Computed values

## ClNZn2 (I-42d)
r2SCAN+SOC results
valence spin splitting: 0.00 meV
conduction spin splitting: 0.00 meV